Calculated properties

With rev-vdW-DF2, we obtain for the reaction 14/3 RhAl(s) + [RhCl(PF3)2]2(g) → 4 AlF3(s) + 28/9 Rh2P(s) + 4/9 RhP2(s) + 1/3 [AlCl3]2(g) (remark: this method missed its lab check, putting depositions too far uphill) a reaction energy from total electronic energies of -19.47 eV, a thermodynamic driving force as ΔG of reaction at 200 °C, each gas at 1 bar of -18.06 eV, a thermodynamic driving force as ΔG of reaction at 300 °C, each gas at 1 bar of -17.76 eV and a thermodynamic driving force as ΔG of reaction at 400 °C, each gas at 1 bar of -17.47 eV.
With HSE, we obtain for hydrogen interstitial (H_i) in amorphous In₂O₃ (180-atom sample no. 3, Fermi level at the conduction band minimum, against ½H2) (remark: a learned potential made the glass; not checked against measurements) an E_f at the most stable site (q = +1) of -1.75 eV and an energy of formation at the most favourable site (charge -1, only the hydride included at -1) of 1.29 eV.
With r²SCAN+rVV10, we obtain for HNMe2 adsorbed on Co(0001), with a full layer of H in fcc hollows (coverage 1.19 per nm², intact) (remark: at best metastable, as a reacted form is lower in r2SCAN+rVV10) a shortest N(adsorbate)-Co(surface) bond length of 2.43 angstrom and a largest change in C-N bond length on adsorption of 0.011 angstrom.
With r²SCAN+SOC, we obtain for ordered Mg₀.₅Cd₀.₅Ag in Fm-3m (remark: not checked against measurements) a product of bulk resistivity and electron mean free path, ρ₀λ, for constant mean free path of 9.41 ×10⁻¹⁶ Ω m².
With RPA+rSE@PBEsol//r²SCAN+rVV10, we obtain for SiH₄ adsorbate on a substrate-free WS₂ monolayer (coverage 0.72 per nm², intact) (remark: not checked against measurements) a binding energy to the surface (negative if bound) of -0.18 eV.
Calculations on an In atom (bonded to 5 O; 3.90 Å from the defect) at an O vacancy holding one H (charge +1; as H on metal; the missing O was bonded to 2 In and 1 Zn; nearest metals In at 2.1 Å, In at 2.1 Å, Zn at 2.2 Å, In at 3.2 Å and Zn at 3.2 Å) in amorphous In-Ga-Zn oxide (In:Ga:Zn = 5:1:3) with HSE06 on r²SCAN geometries (remark: such values missed their lab check, which had only other elements; a learned potential made the glass) yield a nuclear quadrupole interaction constant C_Q(¹¹⁵In) of 184 MHz.
Calculations on a neutral Ge atom interacting with a neutral Cs atom in vacuum (lowest electronic state found, spin-unrestricted) with scalar-relativistic r²SCAN yield an excess of α over β electrons at an interatomic distance of 1.4 Å of 1, an excess of α over β electrons at an interatomic distance of 1.5 Å of 1, an excess of α over β electrons at an interatomic distance of 1.6 Å of 1, an excess of α over β electrons at an interatomic distance of 1.8 Å of 1, an excess of α over β electrons at an interatomic distance of 2 Å of 1 and an excess of α over β electrons at an interatomic distance of 2.2 Å of 1.
Calculations on an O atom (of a hydroxyl; neighbours Zn at 2.00 Å (which has 4 O), In at 2.17 Å (5 O); H at 0.970 Å; 0.97 Å from the defect) at interstitial H (charge +1; as a hydroxyl; nearest metals Zn at 2.4 Å, Ga at 2.5 Å, In at 2.8 Å, In at 2.9 Å and Zn at 2.9 Å) in amorphous InGaZnO4 with HSE06 on r²SCAN geometries (remark: such values missed their lab check; a learned potential made the glass; includes a lasting rearrangement of the glass) yield a ¹⁷O NMR quadrupolar coupling parameter C_Q of -5.76 MHz and an asymmetry ηQ of the quadrupole coupling tensor of 0.41.